- zinc-blende SiC, Cu incorporated on the Si sublattice (CuSi), 3C polytype, charge -1, spin 1, about C3v symmetry, nucleus: C with 3 Si at 1.84 to 1.86 Å and 1 Cu at 2.02 Å, 2.02 Å from the atom with the most spin, mean of 3 alike: r2SCAN on HSE06 geometries Voronoi atomic spin population ρ 0.306 electrons
- hexagonal La₂O₃ [#164], Bi incorporated on the La sublattice (BiLa), charge +1, spin 1/2, about C3v symmetry, nucleus: Bi with 4 O at 2.13 to 2.14 Å, part of the defect, 2.13 Å from the atom with the most spin: PBEsol on HSE06 geometries (remark: this charge is never the stable one) Voronoi atomic spin population ρ 0.166 electrons
- monoclinic HfO₂, La–Li defect pair (La(Hf)–Liᵢ), charge +1, spin 1/2, about C1 symmetry, nucleus: La with 7 O at 2.23 to 2.47 Å, part of the defect, 4.44 Å from the atom with the most spin: r2SCAN on HSE06 geometries Voronoi atomic spin population ρ 0.013 electrons
- monoclinic ZrO₂, Tc incorporated on the Zr sublattice (TcZr), charge -3, spin 1, about C1 symmetry, nucleus: Tc with 4 O at 1.98 to 2.13 Å and 2 Zr at 2.71 to 2.75 Å, part of the defect and with the most spin: DD-PBE0 on HSE06 geometries (remark: this charge is never the stable one; the ground state is unsure) Voronoi atomic spin population ρ 1.842 electrons
- diamond cubic Si [Fd-3m], Au on Si's site next to Bi on Si's site, charge -1, spin 1/2, about C1 symmetry, nucleus: Bi with 3 Si at 2.62 Å and 1 Au at 2.78 Å, part of the defect, 3.81 Å from the atom with the most spin: HSE Voronoi atomic spin population ρ 0.006 electrons, integrated s spin density inside the atomic PAW sphere -0.001 electrons, atomic p spin population ρp (PAW sphere) -0.001 electrons, d contribution to the site's PAW-sphere spin magnetisation 0.003 electrons
- HfZrO4 [Pc], C on O's site next to F on O's site, polar orthorhombic phase, Hf and Zr in alternate (001) planes, charge 0, spin 1/2, on the O site with 1 Hf and 2 Zr at a mean 2.11 Å and the O site with 2 Hf and 2 Zr at a mean 2.19 Å, about C1 symmetry, nucleus: Hf with 6 O at 2.07 to 2.31 Å and 1 C at 2.26 Å, 2.26 Å from the atom with the most spin: PBEsol on HSE06 geometries (remark: this charge is never the stable one) Voronoi atomic spin population ρ 0.041 electrons